Calculated properties

| Compound | Symmetry | Functional | Cell volume per atom [A^3/atom] |
|---|---|---|---|
| Ge$_2$O$_8$SnTi | Imm2, #44 | GGA-PBEsol | 10.4 |